Q: What does DFT-r2SCAN give for MoGd₂O₆ [C2/c, monoclinic]?
A: The ρ_calc is 7.06 g/cc, the formation energy ΔE_cp relative to the most competing phases is -51 meV per atom and the crystal binding energy relative to isolated atoms is 6.56 eV/atom.